Q: What does rev-vdW-DF2 give for orthorhombic S (Cmme) (under 2 GPa pressure)?
A: The minimum optical phonon frequency ω$_{min}$ at the Γ point (imaginary modes negative) is 97.39 1/cm.

Task: estimate the r2SCAN result for tetragonal InAlAsP (P$\bar{4}$m2) (remark: doubtful).
Answer: lattice thermal conductivity parallel to c (300 K) 15.86 W/m·K